DFT results

When PaZr [Pmmn] is calculated with the Boltzmann equation for a metal (on r²SCAN's electron-phonon coupling, with PBEsol's spin-orbit correction), the electron λ_mfp (300 K, r2SCAN, any SOC correction applied) is 2.6 nm, the resistivity due to phonon scattering at 300 K, calculated with the r2SCAN functional and any correction for spin-orbit interaction is 65.79 uOhm cm, the electrical resistivity of a square nanowire 8 nm wide at 300 K (r2SCAN, with any SOC correction) is 61.4 uOhm cm, the τ_Drude (300 K, r2SCAN, SOC-corrected where applicable) is 8.8 fs, the maximum-to-minimum directional resistivity ratio from r2SCAN with any spin-orbit coupling correction is 2.05 and the minimum over directions of the phonon-limited resistivity ρ at 300 K (r2SCAN, with SOC correction if any) is 52.32 uOhm cm.

We ran phonons alone in r²SCAN, at 300 K on ScGa₂S₄ [R3̄m] and found that its electron λ_mfp (300 K, r2SCAN, any SOC correction applied) is 2.7 nm and its resistivity due to phonon scattering at 300 K, calculated with the r2SCAN functional and any correction for spin-orbit interaction is 120.44 uOhm cm.

We ran phonons alone in r²SCAN, at 300 K on Mg₇Ga [Fm3̄m] and found that its electron λ_mfp (300 K, r2SCAN, any SOC correction applied) is 13.4 nm and its resistivity due to phonon scattering at 300 K, calculated with the r2SCAN functional and any correction for spin-orbit interaction is 7.34 uOhm cm.

We ran phonons alone in r²SCAN, at 300 K on Nb₃GeC [Cmcm] and found that its electron λ_mfp (300 K, r2SCAN, any SOC correction applied) is 4.1 nm and its resistivity due to phonon scattering at 300 K, calculated with the r2SCAN functional and any correction for spin-orbit interaction is 46.87 uOhm cm.

When Sc₃AsSe₂ [Immm] is calculated with phonons alone in r²SCAN, at 300 K, the electron λ_mfp (300 K, r2SCAN, any SOC correction applied) is 5.9 nm and the electron-phonon resistivity ρe-ph at T = 300 K is 24.29 uOhm cm.

When Sc₈CN₃ [R3̄m] is calculated with phonons alone in r²SCAN, at 300 K, the electron λ_mfp (300 K, r2SCAN, any SOC correction applied) is 6.2 nm and the resistivity due to phonon scattering at 300 K, calculated with the r2SCAN functional and any correction for spin-orbit interaction is 26.44 uOhm cm.

We ran phonons alone in r²SCAN, at 300 K on Dy₃Sc₂S₇ [C2/m] and found that its electron λ_mfp (300 K, r2SCAN, any SOC correction applied) is 8.4 nm and its electron-phonon resistivity ρe-ph at T = 300 K is 78.03 uOhm cm.

When SrCu [P63/mmc] is calculated with phonons alone in r²SCAN, at 300 K, the electron λ_mfp (300 K, r2SCAN, any SOC correction applied) is 18.2 nm and the resistivity due to phonon scattering at 300 K, calculated with the r2SCAN functional and any correction for spin-orbit interaction is 11.90 uOhm cm.

When HfTiN2 [P4/mmm] is calculated with the Boltzmann equation for a metal (on r²SCAN's electron-phonon coupling, with PBEsol's spin-orbit correction), the electron λ_mfp (300 K, r2SCAN, any SOC correction applied) is 3.0 nm, the electron-phonon resistivity ρe-ph at T = 300 K is 23.46 uOhm cm, the electrical resistivity of a square nanowire 8 nm wide at 300 K (r2SCAN, with any SOC correction) is 25.1 uOhm cm, the τ_Drude (300 K, r2SCAN, SOC-corrected where applicable) is 3.4 fs, the maximum-to-minimum directional resistivity ratio from r2SCAN with any spin-orbit coupling correction is 1.24 and the minimum over directions of the phonon-limited resistivity ρ at 300 K (r2SCAN, with SOC correction if any) is 20.45 uOhm cm.

We ran the Boltzmann equation for a metal (on r²SCAN's electron-phonon coupling, with PBEsol's spin-orbit correction) on Ge5Te6 [R-3m] and found that its electron λ_mfp (300 K, r2SCAN, any SOC correction applied) is 2.4 nm, its resistivity due to phonon scattering at 300 K, calculated with the r2SCAN functional and any correction for spin-orbit interaction is 133.13 uOhm cm, its electrical resistivity of a square nanowire 8 nm wide at 300 K (r2SCAN, with any SOC correction) is 135.6 uOhm cm, its τ_Drude (300 K, r2SCAN, SOC-corrected where applicable) is 4.7 fs, its ratio of the resistivity along the least conductive direction to that along the most conductive is 1.93 and its smallest principal value of the phonon-limited resistivity tensor at 300 K is 111.77 uOhm cm.

We ran the Boltzmann equation for a metal (on r²SCAN's electron-phonon coupling, with PBEsol's spin-orbit correction) on Y3HfN4 [Cmmm] and found that its electron λ_mfp (300 K, r2SCAN, any SOC correction applied) is 12.8 nm, its resistivity due to phonon scattering at 300 K, calculated with the r2SCAN functional and any correction for spin-orbit interaction is 15.52 uOhm cm, its electrical resistivity of a square nanowire 8 nm wide at 300 K (r2SCAN, with any SOC correction) is 33.3 uOhm cm, its τ_Drude (300 K, r2SCAN, SOC-corrected where applicable) is 13.1 fs, its ratio of the resistivity along the least conductive direction to that along the most conductive is 1.03 and its smallest principal value of the phonon-limited resistivity tensor at 300 K is 15.35 uOhm cm.

When tin sesquiselenide (Sn₂Se₃) [P3̄m1] is calculated with the Boltzmann equation for a metal (on r²SCAN's electron-phonon coupling, with PBEsol's spin-orbit correction), the electron λ_mfp (300 K, r2SCAN, any SOC correction applied) is 3.8 nm, the resistivity due to phonon scattering at 300 K, calculated with the r2SCAN functional and any correction for spin-orbit interaction is 125.86 uOhm cm, the electrical resistivity of a square nanowire 8 nm wide at 300 K (r2SCAN, with any SOC correction) is 141.2 uOhm cm, the electron mean free time in the Drude model at 300 K is 6.02 fs, the maximum-to-minimum directional resistivity ratio from r2SCAN with any spin-orbit coupling correction is 1.77 and the minimum over directions of the phonon-limited resistivity ρ at 300 K (r2SCAN, with SOC correction if any) is 107.65 uOhm cm.

When W6Mo [R-3] is calculated with the Boltzmann equation for a metal (on r²SCAN's electron-phonon coupling, with PBEsol's spin-orbit correction), the electron λ_mfp (300 K, r2SCAN, any SOC correction applied) is 17.7 nm, the resistivity due to phonon scattering at 300 K, calculated with the r2SCAN functional and any correction for spin-orbit interaction is 6.47 uOhm cm, the electrical resistivity of a square nanowire 8 nm wide at 300 K (r2SCAN, with any SOC correction) is 13.2 uOhm cm, the electron mean free time in the Drude model at 300 K is 19.0 fs, the maximum-to-minimum directional resistivity ratio from r2SCAN with any spin-orbit coupling correction is 1.12 and the minimum over directions of the phonon-limited resistivity ρ at 300 K (r2SCAN, with SOC correction if any) is 6.00 uOhm cm.

We ran the Boltzmann equation for a metal (on r²SCAN's electron-phonon coupling, with PBEsol's spin-orbit correction) on NiIr₂ [Immm] and found that its electron λ_mfp (300 K, r2SCAN, any SOC correction applied) is 5.1 nm, its electron-phonon resistivity ρe-ph at T = 300 K is 13.48 uOhm cm, its electrical resistivity of a square nanowire 8 nm wide at 300 K (r2SCAN, with any SOC correction) is 16.9 uOhm cm, its τ_Drude (300 K, r2SCAN, SOC-corrected where applicable) is 10.9 fs, its maximum-to-minimum directional resistivity ratio from r2SCAN with any spin-orbit coupling correction is 1.38 and its minimum over directions of the phonon-limited resistivity ρ at 300 K (r2SCAN, with SOC correction if any) is 11.59 uOhm cm.

We ran the Boltzmann equation for a metal (on r²SCAN's electron-phonon coupling, with PBEsol's spin-orbit correction) on A15 Mo₃Sn and found that its electron λ_mfp (300 K, r2SCAN, any SOC correction applied) is 5.6 nm, its electron-phonon resistivity ρe-ph at T = 300 K is 18.55 uOhm cm, its τ_Drude (300 K, r2SCAN, SOC-corrected where applicable) is 9.5 fs, its maximum-to-minimum directional resistivity ratio from r2SCAN with any spin-orbit coupling correction is 1.00 and its minimum over directions of the phonon-limited resistivity ρ at 300 K (r2SCAN, with SOC correction if any) is 18.55 uOhm cm.

When Ta₄Mo₃ [C2/m] is calculated with the Boltzmann equation for a metal (on r²SCAN's electron-phonon coupling, with PBEsol's spin-orbit correction), the electron λ_mfp (300 K, r2SCAN, any SOC correction applied) is 9.6 nm, the resistivity due to phonon scattering at 300 K, calculated with the r2SCAN functional and any correction for spin-orbit interaction is 10.24 uOhm cm, the electrical resistivity of a square nanowire 8 nm wide at 300 K (r2SCAN, with any SOC correction) is 15.4 uOhm cm, the τ_Drude (300 K, r2SCAN, SOC-corrected where applicable) is 13.3 fs, the ratio of the resistivity along the least conductive direction to that along the most conductive is 2.44 and the smallest principal value of the phonon-limited resistivity tensor at 300 K is 7.50 uOhm cm.

When ScNb₄C₄ [I4/m] is calculated with phonons alone in r²SCAN, at 300 K, the electron λ_mfp (300 K, r2SCAN, any SOC correction applied) is 14.7 nm and the resistivity due to phonon scattering at 300 K, calculated with the r2SCAN functional and any correction for spin-orbit interaction is 14.86 uOhm cm.

When Hf2NbTe2 [I4/mmm] is calculated with the Boltzmann equation for a metal (on r²SCAN's electron-phonon coupling, with PBEsol's spin-orbit correction), the electron λ_mfp (300 K, r2SCAN, any SOC correction applied) is 5.6 nm, the resistivity due to phonon scattering at 300 K, calculated with the r2SCAN functional and any correction for spin-orbit interaction is 41.62 uOhm cm, the electrical resistivity of a square nanowire 8 nm wide at 300 K (r2SCAN, with any SOC correction) is 43.8 uOhm cm, the τ_Drude (300 K, r2SCAN, SOC-corrected where applicable) is 10.2 fs, the ratio of the resistivity along the least conductive direction to that along the most conductive is 6.70 and the smallest principal value of the phonon-limited resistivity tensor at 300 K is 29.82 uOhm cm.

We ran the Boltzmann equation for a metal (on r²SCAN's electron-phonon coupling, with PBEsol's spin-orbit correction) on Sc₄BiS₂ [Cmcm] and found that its electron λ_mfp (300 K, r2SCAN, any SOC correction applied) is 4.9 nm, its resistivity due to phonon scattering at 300 K, calculated with the r2SCAN functional and any correction for spin-orbit interaction is 77.89 uOhm cm, its electrical resistivity of a square nanowire 8 nm wide at 300 K (r2SCAN, with any SOC correction) is 77.5 uOhm cm, its τ_Drude (300 K, r2SCAN, SOC-corrected where applicable) is 14.7 fs, its maximum-to-minimum directional resistivity ratio from r2SCAN with any spin-orbit coupling correction is 1.86 and its minimum over directions of the phonon-limited resistivity ρ at 300 K (r2SCAN, with SOC correction if any) is 58.97 uOhm cm.

When NbCuSi2 [P4/nmm] is calculated with phonons alone in r²SCAN, at 300 K, the electron λ_mfp (300 K, r2SCAN, any SOC correction applied) is 19.3 nm and the resistivity due to phonon scattering at 300 K, calculated with the r2SCAN functional and any correction for spin-orbit interaction is 26.40 uOhm cm.

We ran the Boltzmann equation for a metal (on r²SCAN's electron-phonon coupling, with PBEsol's spin-orbit correction) on Ta₆O [C2/m] and found that its electron λ_mfp (300 K, r2SCAN, any SOC correction applied) is 6.5 nm, its electron-phonon resistivity ρe-ph at T = 300 K is 25.32 uOhm cm, its electrical resistivity of a square nanowire 8 nm wide at 300 K (r2SCAN, with any SOC correction) is 46.5 uOhm cm, its τ_Drude (300 K, r2SCAN, SOC-corrected where applicable) is 12.4 fs, its maximum-to-minimum directional resistivity ratio from r2SCAN with any spin-orbit coupling correction is 2.65 and its minimum over directions of the phonon-limited resistivity ρ at 300 K (r2SCAN, with SOC correction if any) is 17.75 uOhm cm.

When TcSi [P2₁3] is calculated with phonons alone in r²SCAN, at 300 K, the electron λ_mfp (300 K, r2SCAN, any SOC correction applied) is 2.4 nm and the resistivity due to phonon scattering at 300 K, calculated with the r2SCAN functional and any correction for spin-orbit interaction is 67.33 uOhm cm.

When Ni₆GeSi [P4/mmm] is calculated with phonons alone in r²SCAN, at 300 K, the electron λ_mfp (300 K, r2SCAN, any SOC correction applied) is 9.7 nm and the resistivity due to phonon scattering at 300 K, calculated with the r2SCAN functional and any correction for spin-orbit interaction is 37.47 uOhm cm.

When BiSc₃Te₂ [Immm] is calculated with the Boltzmann equation for a metal (on r²SCAN's electron-phonon coupling, with PBEsol's spin-orbit correction), the electron λ_mfp (300 K, r2SCAN, any SOC correction applied) is 3.7 nm, the resistivity due to phonon scattering at 300 K, calculated with the r2SCAN functional and any correction for spin-orbit interaction is 43.05 uOhm cm, the electrical resistivity of a square nanowire 8 nm wide at 300 K (r2SCAN, with any SOC correction) is 50.4 uOhm cm, the electron mean free time in the Drude model at 300 K is 6.82 fs, the maximum-to-minimum directional resistivity ratio from r2SCAN with any spin-orbit coupling correction is 1.14 and the minimum over directions of the phonon-limited resistivity ρ at 300 K (r2SCAN, with SOC correction if any) is 40.66 uOhm cm.